Within HSE06, Ir2Ru4CrTi (Cmmm, #65) (remark: doubtful: the cells may be in different spin or electronic states, so their differences needn't come from the stated change) is found to have an energy of mixing from TiCrIr6 and TiCrRu6 in the P4/mmm structure of 10.97 meV/atom.